According to DD-r2SCAN, cobalt on the yttrium site (CoY) in cubic yttria (on the Y site with 6 O neighbours at a mean 2.28 Å, net spin 3 μB at charge -1 and 2 μB at charge -2, in a metastable form at charge -1) (remark: a lower electronic state was found; the host also self-traps holes; such values missed their lab check) has an E_em for hole capture at q = -2 (vertical, if radiative) of 4.32 eV. At the r2SCAN level, silver on the magnesium site (AgMg) in magnesium oxide (Fm-3m, cubic) (net spin 1 μB at charge 0 and 0 μB at charge -1) (remark: such energies were too low in their lab check) shows a vertical emission energy for radiative capture of an electron by the defect in charge state 0 of 2.38 eV, a vertical photoionization energy for electron emission from charge state -1 of 4.70 eV, an E_em for hole capture at q = -1 (vertical, if radiative) of 0.99 eV and a vertical photoionisation energy for hole release from charge state 0 of 3.31 eV. According to HISS, a pair made of titanium on the hafnium site and the hydrogen interstitial (Ti_Hf–H_i) in monoclinic hafnia (net spin 0 μB at charge +1 and 1 μB at charge 0, in a metastable form at charge +1) (remark: such values missed their lab check) has a vertical emission energy for radiative capture of an electron by the defect in charge state +1 of 1.97 eV and a vertical photoionization energy for electron emission from charge state 0 of 4.24 eV. According to HSE06, a vacancy of Ge in rutile GeO2 (P42/mnm) (net spin 2 μB at charge -2 and 1 μB at charge -3) (remark: such energies were too low in their lab check) has a vertical emission energy for radiative capture of an electron by the defect in charge state -2 of 0.55 eV, a vertical photoionization energy for electron emission from charge state -3 of 3.02 eV, an E_em for hole capture at q = -3 (vertical, if radiative) of 0.75 eV and a vertical photoionisation energy for hole release from charge state -2 of 3.22 eV. At the r2SCAN level, a pair made of a substitutional aluminum dopant and the nickel interstitial (Al_Si–Ni_i) in diamond cubic silicon (net spin 1 μB at charge 0 and 0 μB at charge -1) (remark: such energies were too low in their lab check) shows a vertical emission energy for radiative capture of an electron by the defect in charge state 0 of 0.28 eV, a vertical photoionization energy for electron emission from charge state -1 of 0.47 eV, an E_em for hole capture at q = -1 (vertical, if radiative) of 0.31 eV and a vertical photoionisation energy for hole release from charge state 0 of 0.49 eV. According to DD-r2SCAN, a pair made of oxygen on the nitrogen site and a nitrogen monovacancy (ON–VN) in wurtzite gallium nitride (net spin 1 μB at charge +1 and 0 μB at charge 0) (remark: such values missed their lab check) has a vertical emission energy for radiative capture of an electron by the defect in charge state +1 of 0.10 eV, a vertical photoionization energy for electron emission from charge state 0 of 1.66 eV, an E_em for hole capture at q = 0 (vertical, if radiative) of 2.03 eV and a vertical photoionisation energy for hole release from charge state +1 of 3.59 eV. According to DD-r2SCAN, a pair made of a substitutional nitrogen dopant and the oxygen interstitial (N_Ge–O_i) in diamond-cubic germanium (Fd-3m, cubic) (net spin 1 μB at charge 0 and 0 μB at charge -1) (remark: such values missed their lab check) has a vertical emission energy for radiative capture of an electron by the defect in charge state 0 of 0.10 eV and a vertical photoionisation energy for hole release from charge state 0 of 0.61 eV. According to HSE06, a pair made of a silicon monovacancy and the hydrogen interstitial (V_Si–H_i) in alpha-quartz silica (P3221, trigonal) (net spin 1 μB at charge 0 and 0 μB at charge -1, in a metastable form at charge 0 and -1) (remark: such energies were too low in their lab check) has a vertical emission energy for radiative capture of an electron by the defect in charge state 0 of 3.34 eV, a vertical photoionization energy for electron emission from charge state -1 of 6.43 eV, an E_em for hole capture at q = -1 (vertical, if radiative) of 1.39 eV and a vertical photoionisation energy for hole release from charge state 0 of 4.48 eV. At the HISS level, a pair made of aluminum on the silicon site and carbon on the silicon site (AlSi–CSi) in β-silicon nitride (net spin 1 μB at charge 0 and 0 μB at charge -1, in a metastable form at charge -1) (remark: such values missed their lab check) shows a vertical emission energy for radiative capture of an electron by the defect in charge state 0 of 3.36 eV, a vertical photoionization energy for electron emission from charge state -1 of 5.39 eV, an E_em for hole capture at q = -1 (vertical, if radiative) of 1.23 eV and a vertical photoionisation energy for hole release from charge state 0 of 3.27 eV. According to r2SCAN, Sc on Si's site next to vanadium (V, which isn't a vacancy) on Si's site in 4H-SiC (P63mc) (on the quasi-cubic site of Si and the quasi-cubic site of Si, net spin 0 μB at charge 0 and 1 μB at charge -1, in a metastable form at charge 0) (remark: such energies were too low in their lab check) has a vertical emission energy for radiative capture of an electron by the defect in charge state 0 of 0.82 eV, a vertical photoionization energy for electron emission from charge state -1 of 1.45 eV, an E_em for hole capture at q = -1 (vertical, if radiative) of 1.15 eV and a vertical photoionisation energy for hole release from charge state 0 of 1.78 eV. At the HISS level, platinum on the titanium site (PtTi) in rutile (titanium dioxide) (net spin 1 μB at charge +1 and 0 μB at charge 0) (remark: depends on the cell's size; such values missed their lab check) shows a vertical emission energy for radiative capture of an electron by the defect in charge state +1 of 2.05 eV and a vertical photoionization energy for electron emission from charge state 0 of 4.10 eV. At the DD-r2SCAN level, gold on the silicon site (AuSi) in zincblende Si0.5Ge0.5 (F-43m, cubic) (an ordered alloy, net spin 1 μB at charge 0 and 0 μB at charge -1) (remark: the spin is unsure; such values missed their lab check) shows a vertical emission energy for radiative capture of an electron by the defect in charge state 0 of 0.52 eV, a vertical photoionization energy for electron emission from charge state -1 of 0.71 eV, an E_em for hole capture at q = -1 (vertical, if radiative) of 0.38 eV and a vertical photoionisation energy for hole release from charge state 0 of 0.58 eV. At the DD-r2SCAN level, Al on Ga's site next to a vacancy of Zn in InGaZnO4 (P2/m) (with its cations ordered, net spin 1 μB at charge -1 and 0 μB at charge -2) (remark: one charge is never the lowest (negative U); such values missed their lab check) shows a vertical emission energy for radiative capture of an electron by the defect in charge state -1 of 0.73 eV, a vertical photoionization energy for electron emission from charge state -2 of 3.35 eV, an E_em for hole capture at q = -2 (vertical, if radiative) of 0.73 eV and a vertical photoionisation energy for hole release from charge state -1 of 3.35 eV. At the r2SCAN level, copper on the zirconium site (CuZr) in monoclinic zirconium dioxide (net spin 0 μB at charge -1 and 1 μB at charge -2) (remark: the spin is unsure; the host also self-traps holes; such energies were too low in their lab check) shows an E_em for hole capture at q = -2 (vertical, if radiative) of 0.35 eV and a vertical photoionisation energy for hole release from charge state -1 of 2.19 eV. According to r2SCAN, carbon on the lanthanum site (CLa) in hexagonal lanthana (net spin 1 μB at charge -4 and 0 μB at charge -5) (remark: the same atoms are lower as another defect; an unsure charge correction; the host also self-traps holes; such energies were too low in their lab check) has an E_em for hole capture at q = -5 (vertical, if radiative) of 2.70 eV. At the DD-r2SCAN level, carbon on the oxygen site (CO) in ordered Hf0.5Zr0.5O2 (Pc, monoclinic) (on the O site with 2 Hf + 2 Zr neighbours at a mean 2.19 Å, net spin 1 μB at charge +5 and 0 μB at charge +4) (remark: it has rearranged away from the named sites; one charge is never the lowest (negative U); an unsure charge correction; a lower structure may be missing; the host also self-traps holes; such values missed their lab check) shows an E_em for hole capture at q = +4 (vertical, if radiative) of 0.56 eV and a vertical photoionisation energy for hole release from charge state +5 of 3.80 eV. According to HISS, a pair made of magnesium on the aluminum site and the hydrogen interstitial (Mg_Al–H_i) in w-aluminum nitride (net spin 1 μB at charge +1 and 0 μB at charge 0) (remark: such values missed their lab check) has a vertical emission energy for radiative capture of an electron by the defect in charge state +1 of 5.07 eV and a vertical photoionisation energy for hole release from charge state +1 of 1.55 eV. According to HISS, As on Al's site in α-Al2O3 (R-3c) (net spin 1 μB at charge +1 and 0 μB at charge 0) (remark: one charge is never the lowest (negative U); such values missed their lab check) has a vertical emission energy for radiative capture of an electron by the defect in charge state +1 of 3.61 eV, a vertical photoionization energy for electron emission from charge state 0 of 6.93 eV, an E_em for hole capture at q = 0 (vertical, if radiative) of 2.52 eV and a vertical photoionisation energy for hole release from charge state +1 of 5.83 eV. According to HISS, a substitutional selenium dopant (SeC) in carbon (Fd-3m, cubic) (net spin 0 μB at charge +2 and 1 μB at charge +1) (remark: such values missed their lab check) has a vertical emission energy for radiative capture of an electron by the defect in charge state +2 of 2.04 eV, a vertical photoionization energy for electron emission from charge state +1 of 3.31 eV, an E_em for hole capture at q = +1 (vertical, if radiative) of 2.71 eV and a vertical photoionisation energy for hole release from charge state +2 of 3.98 eV. According to HISS, a pair made of titanium on the gallium site and an oxygen monovacancy (TiGa–VO) in β-gallium(III) oxide (on the Ga site with 6 O neighbours at a mean 2.00 Å and the O site with 3 Ga neighbours at a mean 1.87 Å, net spin 1 μB at charge +2 and 0 μB at charge +1, in a metastable form at charge +2) (remark: one charge is never the lowest (negative U); the pair isn't bound at some charges; such values missed their lab check) has a vertical emission energy for radiative capture of an electron by the defect in charge state +2 of 1.49 eV and a vertical photoionization energy for electron emission from charge state +1 of 4.49 eV. At the r2SCAN level, boron on the silicon site (BSi) in sinoite (disilicon dinitride oxide) (net spin 1 μB at charge 0 and 0 μB at charge -1) (remark: such energies were too low in their lab check) shows a vertical emission energy for radiative capture of an electron by the defect in charge state 0 of 4.42 eV and a vertical photoionisation energy for hole release from charge state 0 of 1.20 eV. According to HISS, a nitrogen monovacancy (VN) in c-boron nitride (net spin 0 μB at charge +3 and 1 μB at charge +2) (remark: such values missed their lab check) has a vertical emission energy for radiative capture of an electron by the defect in charge state +3 of 4.68 eV, a vertical photoionization energy for electron emission from charge state +2 of 6.65 eV and a vertical photoionisation energy for hole release from charge state +3 of 1.98 eV. At the HSE06 level, Tc on In's site in zinc-blende InP (F-43m) (net spin 2 μB at charge +2 and 1 μB at charge +1) (remark: such energies were too low in their lab check) shows a vertical emission energy for radiative capture of an electron by the defect in charge state +2 of 1.21 eV and a vertical photoionisation energy for hole release from charge state +2 of 0.14 eV.